the gas-phase dissociative electron attachment e⁻ + InMe3(thf) → InMe3⁻ + THF, thf: tetrahydrofuran by ωB97M-V//ωB97X-D3(BJ) (remark: not checked against measurements) → thermochemical onset at 0 K 0.40 eV
tetragonal P42/nmc HfO<sub>2</sub> with Mg and Ta substituting 6.25% and 12.5% of the cations, respectively, no applied stress, one SQS realization with cell contents Hf<sub>26</sub>Ta<sub>4</sub>Mg<sub>2</sub>O<sub>64</sub> by r2SCAN+rVV10 (remark: not checked against measurements; the tetragonal cell is distorted, and is tetragonal only on average) → mean electronic dielectric constant 4.78
AlSb (F-43m), Sn on Sb's site, charge -1, no free-carrier scattering, 1e20 defects/cm³ by r2SCAN + T-matrix and Boltzmann transport (remark: this method missed its lab check on dopants that give free carriers; the defect's scattering is probably a little low; the change in the bonds probably reaches beyond the atoms calculated) → lattice thermal conductivity reduction at room temperature 16 %, excess thermal resistivity at room temperature 3.0 m K/kW
bare TiN(100), C atom (in CH3O2S; bonded to 3 H and S) of reacted MeSO3H (split into CH3O2S (on Ti) and OH (on Ti)), coverage 0.86 per nm² by RPBE ΔSCF on r2SCAN+rVV10 geometries (remark: its lab check passed, but had no case like this; other products may be lower; the hole is probably overscreened in this small cell) → C 1s core-level binding energy (CLBE, Fermi-level reference, aligned to one measured peak) 285.96 eV
alpha-quartz O<sub>2</sub>Si, substitutional iridium impurity at the silicon site (Ir<sub>Si</sub>), total magnetic moment 1 μB for q = -2 and 2 μB for q = -3, metastable configuration at q = -2 by DD-r2SCAN (remark: a lower electronic state was found; the spin is unsure; an unsure charge correction; such values missed their lab check) → vertical emission energy for radiative electron capture at charge state -2 0.77 eV, Franck-Condon photoionization energy for electron release from charge -3 3.81 eV, vertical emission energy for radiative capture of a hole by the defect in charge state -3 6.77 eV, E<sub>abs</sub> for hole photoemission to the valence band from q = -2 (vertical) 9.81 eV
Ge-Si cleavage by aqueous HO<sub>2</sub>⁻ (O-O bond preserved) in a Ge(SiH<sub>3</sub>)(OH)<sub>2</sub>-SiH<sub>3</sub> cluster representing SiGe, microsolvated by 3 extra waters, 1 mol/L etchant, associative route by r2SCAN-D4/SMD//B3LYP-D4 (remark: this method missed its lab check; no saddle was found, so a constrained structure stands in for it) → free energy of the Ge–O bond-forming transition state TS1 relative to the isolated reactants at 25 °C 21.2 kJ mol⁻¹
near-interface N vacancy in SiO<sub>2</sub>/GaN(1-100), in GaN, 6.2 Å from interface 2, bonded to 4 Ga atoms by HSE06 (remark: one site in one model; shallow levels aren't counted) → stable defect charge at E<sub>F</sub> − E<sub>V</sub> = 0, with E<sub>V</sub> that of GaN 3 e, stable defect charge state at E<sub>F</sub> = E<sub>C</sub> of GaN -1 e
two-atom system of uncharged Li and In in free space, lowest electronic state found, relative to the separated-atom limit by scalar-relativistic MP2 (remark: not checked against measurements) → interatomic potential energy U(r) at r = 0.8 Å 79.33 eV, interatomic potential energy U(r) at r = 0.9 Å 50.60 eV, interatomic potential energy U(r) at r = 1 Å 32.98 eV, interatomic potential energy U(r) at r = 1.1 Å 22.07 eV, interatomic potential energy U(r) at r = 1.2 Å 15.12 eV, interatomic potential energy U(r) at r = 1.3 Å 10.55 eV
reaction WCl<sub>5</sub>* + Al* → WCl<sub>4</sub>* + AlCl* on the W(110) surface by harmonic transition-state theory on rev-vdW-DF2 (remark: this method missed its lab check on barriers; only an estimate, as no saddle converged) → log10 of the forward rate coefficient in s⁻¹ per surface site at 200 °C, for unit coverages of the reactants 11.9, log10 of the forward rate coefficient in s⁻¹ per surface site at 300 °C, for unit coverages of the reactants 12.0, log10 of the forward rate coefficient in s⁻¹ per surface site at 400 °C, for unit coverages of the reactants 12.1, log10 of the backward rate constant in site⁻¹ s⁻¹ at 300 °C and unit coverages 5.2
SiH<sub>2</sub>Br<sub>2</sub> on the Si-terminated (10-12) surface of NbSi<sub>2</sub> by detailed balance with unit sticking on optB88-vdW//rev-vdW-DF2 (remark: the same calculation in rev-vdW-DF2 missed its lab check on binding energies; some starts fell apart, so it may be short-lived) → log10 k<sub>des</sub>(200 °C) in s⁻¹ 7.5, log10 k<sub>des</sub>(300 °C) in s⁻¹ 9.1, log10 k<sub>des</sub>(400 °C) in s⁻¹ 10.2
polar Pca2₁ phase of HfO<sub>2</sub> with 12.5 cat.% La and 6.25 cat.% W, no applied stress, one SQS realization with cell contents Hf<sub>26</sub>La<sub>4</sub>W<sub>2</sub>O<sub>64</sub> by GGA-PBEsol (remark: not checked against measurements) → mean electronic dielectric constant 5.24
zinc-blende CdTe (F-43m), Zn on Cd's site, neutral, 1e20 defects/cm³ by HSE06 (partly with r2SCAN force constants) + T-matrix and Boltzmann transport (remark: the same calculation in r2SCAN missed its lab check; a lower structure may have been missed; this charge state may not be the stable one) → average phonon-defect scattering rate at 0.5 THz due to force-constant changes only 0.061 ns⁻¹, average phonon-defect scattering rate at 1 THz due to force-constant changes only 3.5 ns⁻¹, average phonon-defect scattering rate at 1.5 THz due to force-constant changes only 11 ns⁻¹